crystal & space group & case & theory & remark & result \\
\hline
CoSi2 & Fm-3m & fluorite-type structure, in uniaxial strain normal to (111), lateral lattice held & r2SCAN & - & spacing of the Si-Si neighbours stretched most by the load at 11.2% strain in tension 2.936 angstrom; spacing of the Si-Si neighbours stretched most by the load at 12% strain in tension 2.963 angstrom; spacing of the Si-Si neighbours stretched most by the load at 15% strain in tension 3.031 angstrom; spacing of the Si-Si neighbours stretched most by the load at 18% strain in tension 3.095 angstrom; spacing of the Si-Si neighbours stretched most by the load at 21% strain in tension 3.158 angstrom; spacing of the Si-Si neighbours stretched most by the load at 24% strain in tension 3.215 angstrom \\
Si & Fd-3m & ordered alloy formed by replacing 1 out of every 16 Si atoms with Mg, F-43m Si15Mg cell, zero net charge, [111] tensile loading, transverse and shear stresses relaxed & r2SCAN & - & spacing of the Si-Si neighbours stretched most by the load at 12.5% strain in tension 2.651 angstrom; spacing of the Si-Si neighbours stretched most by the load at 15% strain in tension 2.741 angstrom; spacing of the Si-Si neighbours stretched most by the load at 17.5% strain in tension 2.872 angstrom; spacing of the Si-Si neighbours stretched most by the load at 20% strain in tension 3.038 angstrom \\
WSi2 & I4/mmm & C11b crystal, compressed along [100], cell otherwise free to relax & r2SCAN & past the first instability in r2SCAN & Si–Si distance for the most elongated neighbor pair under 12% compressive strain 2.663 angstrom; Si–Si distance for the most elongated neighbor pair under 14% compressive strain 2.681 angstrom; Si–Si distance for the most elongated neighbor pair under 14.5% compressive strain 2.686 angstrom \\